First-principles data

Compound & Space group & System & Functional & Total magnetic moment per atom [μB/atom] \\
\hline
MnMo$_7$ & P4/mmm & +1.6% biaxial strain in the (100) plane, other dimensions held & DFT (LDA) & 0.1 \\
Co$_2$Au$_3$In$_2$Bi & Pmm2 & at 4 GPa & DFT-PBEsol & 0.3 \\